Crystal	Space group	Method	Cell volume per atom [Å^3/atom]
NbVP2	Imm2	MACE-MPA-0 (machine-learned potential)	14.5